Simulation summary

## Re cluster of 4 atoms on β-Si3N4(10-10) carrying 4.5 NH2/nm² and 4.5 NH/nm², before reaction with the surface
rev-vdW-DF2 results
remark: the same calculation in r2SCAN+rVV10 missed its lab check; may include a change of the surface itself; rests on an intact structure that is metastable against reacting with the surface
energy of the heaped or upright form less the flat-lying form: -0.66 eV

## 6-atom Zn cluster on bare distorted cubic TaN(100), before reaction with the surface
RPBE results
remark: the same calculation in r2SCAN+rVV10 missed its lab check; a larger cell may hold a lower, longer shape; a soft, vacancy-free slab, unlike the real crystal
energy of the heaped or upright form less the flat-lying form: 0.32 eV

## a 3-atom Bi cluster on bare CoSi2(111), ending in a Si-Co-Si trilayer, unreacted with the surface
RPBE results
remark: the same calculation in r2SCAN+rVV10 missed its lab check; a larger cell may hold a lower, longer shape
energy of the heaped or upright form less the flat-lying form: 1.88 eV

## a 4-atom Nb cluster on bare GaN(10-10), unreacted with the surface
r2SCAN+rVV10 results
remark: this method missed its lab check; the flat form isn't level
energy of the heaped or upright form less the flat-lying form: 1.55 eV

## Re3 cluster on Pt(111), before reaction with the surface
r2SCAN+rVV10 results
remark: this method missed its lab check; the program warned about an electronic state
energy of the heaped or upright form less the flat-lying form: 1.59 eV

## Pd_5 cluster on the bare buckled-dimer Si(100) surface in its p(2×2) cell, before reaction with the surface
r2SCAN+rVV10 results
remark: this method missed its lab check; an atom lies within the surface; rests on an intact structure that is metastable against reacting with the surface; the flat form isn't level
energy of the heaped or upright form less the flat-lying form: 0.26 eV

## Pd_n cluster (n = 5) adsorbed on a 1T-phase PtSe2 monolayer, before reaction with the surface
r2SCAN+rVV10 results
remark: this method missed its lab check; rests on an intact structure that is metastable against reacting with the surface
energy of the heaped or upright form less the flat-lying form: 0.11 eV

## a 2-atom Sb cluster on bare GaAs(110), unreacted with the surface
HSE06+D3(BJ)//r2SCAN+rVV10 results
remark: the same calculation in r2SCAN+rVV10 missed its lab check
energy of the heaped or upright form less the flat-lying form: 1.25 eV

## Ru6 cluster adsorbed on the clean (001) surface of monoclinic WO3, before reaction with the surface
HSE06+D3(BJ)//r2SCAN+rVV10 results
remark: the same calculation in r2SCAN+rVV10 missed its lab check; may include a change of the surface itself; the program warned about an electronic state; the flat form isn't level
energy of the heaped or upright form less the flat-lying form: -2.54 eV

## Re2 cluster adsorbed on clean TaC(100), before reaction with the surface
r2SCAN+rVV10 results
remark: this method missed its lab check
energy of the heaped or upright form less the flat-lying form: 3.27 eV

## a 6-atom Mg cluster on Ag(111), unreacted with the surface
RPBE results
remark: the same calculation in r2SCAN+rVV10 missed its lab check
energy of the heaped or upright form less the flat-lying form: 0.08 eV

## a 5-atom Sn cluster on a free monolayer of MoS2, with one top S in 16 missing, unreacted with the surface
PBEsol results
remark: the same calculation in r2SCAN+rVV10 missed its lab check; the flat form isn't level
energy of the heaped or upright form less the flat-lying form: -0.64 eV